Q: What does HSE06 on r²SCAN+rVV10 geometries give for polar orthorhombic (Pca21) HfO2 with Sr on 3.12% of the cation sites and compensating vacancies on 1.56% of the O sites ((111) film at -2% biaxial strain, one quasi-random Hf31SrO63 cell, uniform polarization reversal with oxygen crossing the cation planes, through Pbcm)?
A: The calculated E_gap (at the transition state) is 5.02 eV.

Task: estimate the LAK on r²SCAN geometries result for an O atom (bonded to 2 In and 2 Ga at 1.86 to 2.45 Å) in a-In–Ga–Zn–O with cation ratio In:Ga:Zn = 3:2:1 (melt-quench model no. 1, without defects) (remark: such values missed their lab check; a learned potential made the glass).
Answer: ¹⁷O quadrupolar coupling constant C_Q -2.65 MHz

Task: estimate the LDA on r²SCAN+rVV10 geometries result for the (31-40)-plane 180° domain wall of wz-ZnO (stepped IDB* (a kink each 3½ cells), propagating through movement of those kinks, under +4% c-plane biaxial strain) (remark: not checked against measurements).
Answer: domain wall energy density 151.2 mJ/m² and domain-wall motion barrier per unit wall area 36.0 mJ/m²

Task: estimate the PBE0-D3(BJ)//ωB97X-D3(BJ) result for the gas-phase dissociative electron attachment e⁻ + SiBrI → SiI + Br⁻ (remark: not checked against measurements).
Answer: thermochemical reaction threshold ΔE(0 K) 0.35 eV